DFT results

Calculations on Ni4Ir3(101) surface in I4/mmm, #139 (terminated by half a layer of Ni, with half a layer of Ir, half a layer of Ni, Ir, Ni and Ni beneath) with r2SCAN yield an isotropic surface stress f (tensile positive) of 1.8 N/m.